[HSE06 on r²SCAN geometries] amorphous In-Ga-O with In:Ga = 1:5, Ga atom (bonded to 5 O; 3.68 Å from the defect) at an O vacancy holding one H (charge -1; as H on metal; the missing O was bonded to 3 Ga; nearest metals Ga at 1.8 Å, Ga at 1.8 Å, Ga at 2.0 Å, Ga at 3.3 Å and Ga at 3.6 Å) (remark: such values missed their lab check; a learned potential made the glass; metals trap two of the electrons, and in HSE06 such forms are almost never as stable as charge +1): quadrupole coupling C_Q of ⁷¹Ga = -14.0 MHz
[r²SCAN with semicore states] amorphous In-Ga-Zn-O (In:Ga:Zn = 1:2:1), Ga atom (bonded to 4 O at 1.81 to 1.91 Å), defect-free, quenched sample 5 (remark: such values missed their lab check; a learned potential made the glass): quadrupole coupling C_Q of ⁷¹Ga = 13.2 MHz
[r2SCAN] amorphous Ga-Zn-O with Ga:Zn = 1:2, Ga atom (bonded to 4 O; 3.97 Å from the defect) at an O vacancy holding one H (charge -1; as H on metal; the missing O was bonded to 3 Ga; nearest metals Ga at 1.5 Å, Ga at 1.9 Å, Ga at 2.0 Å, Zn at 2.5 Å and Zn at 3.4 Å) (remark: such values missed their lab check; a learned potential made the glass; it may ionize in a larger cell; metals trap two of the electrons, and in HSE06 such forms are almost never as stable as charge +1): quadrupole coupling C_Q of ⁷¹Ga = 23.7 MHz, field-gradient asymmetry η = 0.59
[r2SCAN] amorphous Ga-Zn-O with Ga:Zn = 1:1, Ga atom (bonded to 3 O and 2 H; to 4 O without the defect; 1.70 Å from the defect) at an O vacancy holding two H (charge 0; as two H on metals; the missing O was bonded to 2 Ga and 1 Zn; nearest metals Ga at 1.7 Å, Ga at 2.0 Å, Zn at 2.4 Å, Zn at 3.0 Å and Zn at 3.3 Å) (remark: such values missed their lab check; a learned potential made the glass): quadrupole coupling C_Q of ⁷¹Ga = 15.0 MHz, field-gradient asymmetry η = 0.57
[LAK on r²SCAN geometries] amorphous In-Ga-Zn-O (In:Ga:Zn = 1:1:2), Ga atom (bonded to 4 O; 2.71 Å from the defect) at an O vacancy holding two H (charge +2; as one H on metal and a hydroxyl; the missing O was bonded to 2 In and 2 Zn; nearest metals Zn at 1.9 Å, In at 2.2 Å, In at 2.5 Å, Zn at 2.6 Å and Ga at 3.3 Å) (remark: such values missed their lab check; a learned potential made the glass; the sign means little, as η is near 1): quadrupole coupling C_Q of ⁷¹Ga = 14.5 MHz
[LAK on r²SCAN geometries] amorphous In-Ga-O with In:Ga = 1:2, Ga atom (bonded to 5 O; 2.31 Å from the defect) at interstitial H (charge +1; as a hydroxyl; nearest metals Ga at 2.3 Å, In at 2.4 Å, In at 2.6 Å, Ga at 2.7 Å and In at 2.9 Å) (remark: such values missed their lab check; a learned potential made the glass): quadrupole coupling C_Q of ⁷¹Ga = -15.3 MHz
[r²SCAN with semicore states] amorphous In-Ga-Zn-O (In:Ga:Zn = 5:1:3), Ga atom (bonded to 4 O at 1.81 to 1.89 Å) (the higher in coupling of 2 such), defect-free, quenched sample 5 (remark: such values missed their lab check; a learned potential made the glass): quadrupole coupling C_Q of ⁷¹Ga = -11.3 MHz
[HSE06 on r²SCAN geometries] amorphous Ga-Zn-O with Ga:Zn = 2:1, Ga atom (bonded to 4 O; 3.10 Å from the defect) at interstitial H (charge -1; as H on metal; nearest metals Zn at 1.7 Å, Zn at 1.7 Å, Ga at 2.5 Å, Ga at 3.1 Å and Ga at 3.3 Å) (remark: such values missed their lab check; a learned potential made the glass; usually not the lowest form at this charge; includes a lasting rearrangement of the glass): quadrupole coupling C_Q of ⁷¹Ga = -18.0 MHz
[r2SCAN] amorphous Ga-Zn oxide (Ga:Zn = 5:1), Ga atom (bonded to 4 O; 3.01 Å from the defect) at an O vacancy holding two H (charge 0; as two H on metals; the missing O was bonded to 3 Ga; nearest metals Ga at 1.7 Å, Ga at 1.9 Å, Ga at 2.1 Å, Zn at 2.9 Å and Ga at 3.0 Å) (remark: such values missed their lab check; a learned potential made the glass): quadrupole coupling C_Q of ⁷¹Ga = 17.2 MHz, field-gradient asymmetry η = 0.22
[LAK on r²SCAN geometries] amorphous In-Ga-Zn-O (In:Ga:Zn = 3:2:1), Ga atom (bonded to 4 O; 3.68 Å from the defect) at an O vacancy (charge 0; the missing O was bonded to 1 In, 1 Ga and 2 Zn; nearest metals In at 1.7 Å, Zn at 1.9 Å, Zn at 2.2 Å, Ga at 2.6 Å and In at 3.6 Å) (remark: such values missed their lab check; a learned potential made the glass; includes a lasting rearrangement of the glass): quadrupole coupling C_Q of ⁷¹Ga = 5.2 MHz
[LAK on r²SCAN geometries] a-Ga2O3, Ga atom (neighbours O at 1.95, 2.01, 2.01, 2.02 and 2.34 Å; H at 1.54 Å; nearest metal Ga at 2.94 Å; 1.54 Å from the defect) at an O vacancy holding one H (charge -1; as H on metal; the missing O was bonded to 3 Ga; nearest metals Ga at 1.7 Å, Ga at 1.7 Å, Ga at 2.0 Å, Ga at 3.3 Å and Ga at 3.3 Å) (remark: such values missed their lab check; a learned potential made the glass; metals trap two of the electrons): quadrupole coupling C_Q of ⁷¹Ga = -29.8 MHz, field-gradient asymmetry η = 0.45
[r²SCAN with semicore states] amorphous In-Ga-Zn-O (In:Ga:Zn = 2:3:1), Ga atom (bonded to 4 O at 1.80 to 1.93 Å), defect-free, quenched sample 6 (remark: such values missed their lab check; a learned potential made the glass): quadrupole coupling C_Q of ⁷¹Ga = 31.3 MHz
[LAK on r²SCAN geometries] amorphous In-Ga-O with In:Ga = 2:1, Ga atom (bonded to 5 O; 3.36 Å from the defect) at an O vacancy (charge 0; the missing O was bonded to 2 In and 2 Ga; nearest metals Ga at 1.6 Å, In at 2.1 Å, Ga at 2.2 Å, In at 2.4 Å and Ga at 3.4 Å) (remark: such values missed their lab check; a learned potential made the glass; the structure isn't a minimum in HSE06): quadrupole coupling C_Q of ⁷¹Ga = 7.6 MHz
[r2SCAN] amorphous In-Ga-Zn oxide (In:Ga:Zn = 1:1:4), Ga atom (bonded to 4 O; 2.71 Å from the defect) at an O vacancy (charge +2; the missing O was bonded to 2 In and 2 Zn; nearest metals Zn at 2.2 Å, Zn at 2.2 Å, Ga at 2.7 Å, In at 2.8 Å and In at 2.9 Å) (remark: such values missed their lab check; a learned potential made the glass): quadrupole coupling C_Q of ⁷¹Ga = 13.8 MHz, field-gradient asymmetry η = 0.59
[HSE06 on r²SCAN geometries] amorphous In-Ga-Zn-O (In:Ga:Zn = 1:3:6), Ga atom (bonded to 4 O; 2.39 Å from the defect) at an O vacancy holding one H (charge +1; as H on metal; the missing O was bonded to 2 Ga and 2 Zn; nearest metals Zn at 1.8 Å, Ga at 1.9 Å, Ga at 2.4 Å, Zn at 2.4 Å and Ga at 3.5 Å) (remark: such values missed their lab check; a learned potential made the glass; the sign means little, as η is near 1): quadrupole coupling C_Q of ⁷¹Ga = -26.8 MHz
[r2SCAN] amorphous In-Ga-Zn oxide (In:Ga:Zn = 1:4:1), Ga atom (with a share of the trapped electrons; neighbours O at 1.87, 1.89 and 2.09 Å; nearest metal Zn at 2.47 Å; 1.49 Å from the defect) at an O vacancy (charge 0; the missing O was bonded to 1 In, 2 Ga and 1 Zn; nearest metals Ga at 1.5 Å, Zn at 1.7 Å, Ga at 2.3 Å, In at 2.3 Å and Ga at 3.5 Å) (remark: such values missed their lab check; a learned potential made the glass; the sign means little, as η is near 1): quadrupole coupling C_Q of ⁷¹Ga = 26.7 MHz, field-gradient asymmetry η = 0.95
[r2SCAN] amorphous In-Ga-Zn oxide (In:Ga:Zn = 3:1:1), Ga atom (neighbours O at 1.86, 1.88, 1.95, 1.97 and 2.12 Å; nearest metal In at 2.97 Å; 2.2 Å from the defect) at an O vacancy (charge +2; the missing O was bonded to 1 In and 2 Ga; nearest metals Ga at 2.1 Å, Ga at 2.2 Å, In at 2.8 Å, In at 3.4 Å and In at 3.5 Å) (remark: such values missed their lab check; a learned potential made the glass): quadrupole coupling C_Q of ⁷¹Ga = 20.5 MHz, field-gradient asymmetry η = 0.51
[LAK on r²SCAN geometries] amorphous InGaZnO4 (cooled at 3 K/ps), Ga atom (bonded to 4 O at 1.80 to 2.00 Å), defect-free, quenched sample 6 (remark: such values missed their lab check; a learned potential made the glass): quadrupole coupling C_Q of ⁷¹Ga = 24.4 MHz
[r²SCAN with semicore states] amorphous In-Ga-O with In:Ga = 1:1, Ga atom (bonded to 4 O at 1.80 to 1.91 Å), defect-free, quenched sample 8 (remark: such values missed their lab check; a learned potential made the glass; the sign means little, as η is near 1): quadrupole coupling C_Q of ⁷¹Ga = -18.0 MHz
[LAK on r²SCAN geometries] amorphous In-Ga-Zn-O (In:Ga:Zn = 4:1:1), Ga atom (bonded to 4 O at 1.82 to 1.96 Å), defect-free, quenched sample 7 (remark: such values missed their lab check; a learned potential made the glass; the sign means little, as η is near 1): quadrupole coupling C_Q of ⁷¹Ga = -19.8 MHz